At the rev-vdW-DF2//r²SCAN+rVV10 level, Mo(CO)6 adsorbed on a full inhibitor layer of pyrrole (bound by pyrrole → C4H4N* + ½ H2; 4.7 per nm²), less one molecule per cell, on clean (110) surface of tungsten (cell footprint 1.48 nm²) (remark: not checked against measurements) shows a molecular adsorption energy (negative if bound) of -0.74 eV.
At the RPBE//r²SCAN+rVV10 level, pyridine adsorbed on clean (0001) surface of ruthenium (cell footprint 1.01 nm²) (remark: not checked against measurements) shows a molecular adsorption energy (negative if bound) of -0.61 eV.
At the r²SCAN+rVV10 level, tetrakis(dimethylamido)hafnium adsorbed on a full inhibitor layer of pivalic acid (bound by tBuCOOH + NH2* → C5H9O2* + NH3; 3.4 per nm²), less one molecule per cell, on amorphous Si3N4 with 4.3×10¹⁴ cm⁻² NH2 and 4.3×10¹⁴ cm⁻² NH (cell footprint 1.16 nm²) (remark: not checked against measurements; one patch of a glass that a learned potential made; the slab has a lower form) shows a molecular adsorption energy (negative if bound) of -0.76 eV.
According to HSE06-D3(BJ)//r²SCAN+rVV10, MoF6 adsorbed on a full inhibitor layer of butylphosphonic acid (bound by BuPO3H2 + OH* → PC4H10O3* + H2O; 3.4 per nm²), less one molecule per cell, on amorphous SiO2 with 4.1×10¹⁴ OH/cm² (cell footprint 1.45 nm²) (remark: not checked against measurements; includes a rearrangement of the surface; one patch of a glass that a learned potential made; the slab has a lower form) has a molecular adsorption energy (negative if bound) of -0.97 eV.